{"compound": "(10-10)-oriented Zr3Ru3VSi2 surface", "space_group": "P-62m", "system": "22.9 Å thick film", "method": "r2SCAN", "remark": "doubtful: it includes the strain energy of another functional's geometry", "specific surface energy [J m-2]": 2.71}
{"compound": "GeSb2SeTe3", "space_group": "R3m", "system": "two-dimensional structure, 2-layer", "method": "WC", "remark": "doubtful", "E_vac − EF [eV]": 4.00}
{"compound": "tetragonal perovskite lead(II) titanate", "system": "neutral V(O) (next to 1 Ti), 30-atom supercell, elemental reference states", "method": "PW91", "remark": "doubtful: it includes the strain energy of another functional's geometry", "defect formation enthalpy ΔHf [eV]": 4.85}
{"compound": "zinc silicon nitride", "space_group": "R3m", "method": "LDA", "harmonic average of the effective mass of holes over crystal directions [mₑ]": 0.593}
{"compound": "(110)-oriented CoNiGeSi surface", "space_group": "Pmm2", "system": "4.4 Å thick film", "method": "LDA", "remark": "doubtful: it includes the strain energy of another functional's geometry", "specific surface energy [J m-2]": 1.47}
{"compound": "Ta4Nb2CN2", "space_group": "C2", "method": "r2SCAN", "ΔHf [eV/atom]": -0.93}
{"compound": "antifluorite dilithium selenide", "space_group": "Fm-3m", "method": "GW (G₀W₀@PBE)", "calculated Eg [eV]": 4.36}
{"compound": "Al4P3As", "space_group": "Cm", "method": "PBE", "calculated Eg [eV]": 1.49}
{"compound": "(100)-oriented SrAgSeF surface", "space_group": "P4/nmm", "system": "4.2 Å thick film", "method": "PBE", "average nearest-neighbor distance ⟨dNN⟩ [Å]": 2.527, "slab thickness between the outermost nuclei [Å]": 3.154, "minimum interatomic distance [Å]": 2.397}
{"compound": "romarchite (tin(II) oxide)", "system": "two-dimensional structure, 1-layer slab", "method": "rev-vdW-DF2", "VBM depth below vacuum [eV]": 5.60, "observed": "SnO (P4/nmm): ionisation energy = 4.65 eV (film, p-type, measured in air, photoelectron spectroscopy in air)"}
{"compound": "barium aluminum tantalate", "space_group": "P4/mmm", "system": "neutral V(Ba), 40-atom supercell, elemental reference states", "method": "PBE", "remark": "doubtful", "defect formation enthalpy ΔHf [eV]": 7.85}
{"compound": "covellite copper(II) sulphide", "system": "Ag(Cu) (3-fold site), 4.17% Ag substitution", "method": "PBE", "density of states N(E) averaged over approximately EF ± 0.4 eV [states/eV per atom]": 0.311}
{"compound": "Ga2NAs", "space_group": "Cm", "method": "PET-MAD-S 1.6 (machine-learned potential)", "volume [Å3/atom]": 16.7}
{"compound": "(010)-oriented W3Ag surface", "space_group": "Cmmm", "system": "8.8 Å thick film", "method": "PBEsol", "density of states N(E) averaged over approximately EF ± 0.2 eV [states/eV per atom]": 0.846}
{"compound": "SnPtS2Se2", "space_group": "Pm", "method": "LDA", "remark": "doubtful: it includes the strain energy of another functional's geometry", "ΔHf [eV/atom]": -0.46}
{"compound": "Tl2FeGeTe4", "space_group": "I-42m", "method": "PBEsol", "volume [Å3/atom]": 29.2}
{"compound": "MoSSe", "space_group": "P3m1", "system": "two-dimensional structure, 1-layer slab", "method": "r²SCAN+rVV10", "remark": "doubtful", "E_vac − E_CBM [eV]": 3.84}
{"compound": "(001)-oriented Fe3Ni2 surface", "space_group": "C2/m", "system": "11.0 Å thick film", "method": "PBE", "E_vac − EF [eV]": 4.61}
{"compound": "(001)-oriented aluminium orthophosphate surface", "space_group": "P2_1", "system": "13.5 Å thick film", "method": "vdW-DF-cx", "remark": "doubtful: it includes the strain energy of another functional's geometry", "specific surface energy [J m-2]": 0.93}
{"compound": "Cs4H4Se3SO16", "space_group": "P1", "method": "SevenNet-0 (machine-learned potential)", "shear sound speed (polycrystalline) [km/s]": 1.245, "Debye temperature ΘD from the average sound velocity [K]": 155.4}
{"compound": "VSnS4", "space_group": "P2/m", "system": "two-dimensional structure, 1-layer slab", "method": "LDA", "calculated Eg [eV]": 0.00}
{"compound": "ScAl2InO6", "space_group": "R3", "method": "PBE", "effective mass of electrons [mₑ]": 0.42}
{"compound": "(110)-oriented RuCoZnGe surface", "space_group": "F-43m", "system": "6.2 Å thick film", "method": "PBE", "calculated Eg [eV]": 0.00}
{"compound": "ditantalum pentoxide", "space_group": "Cmmm", "system": "Nb(Ta), 1 out of 8", "method": "PET-OMAD-S (machine-learned potential)", "ΔE_sub [eV]": 0.74}